First-principles data

* Ga$_2$Al$_2$GeO$_8$ (C2/m): HSE06@PBE computed band gap 4.86 eV
* SrBe$_3$O$_4$ (P-62c): DFT-PBEsol computed band gap 4.00 eV
* HfZrO4 (P-4m2): DFT-HSE06 computed band gap 6.00 eV
* Al4Te2SeS (P3m1), +1.6% biaxial strain in the (0001) plane: GW (G0W0 from PBEsol) computed band gap 1.45 eV